Simulation summary

Crystal  Space group  Method  Longitudinal velocity of sound [km/s]  Transverse sound velocity vt [km/s]  Characteristic Debye temperature Θ [K]
LaAuSb2  P4/nmm  LDA  3.57  1.86  211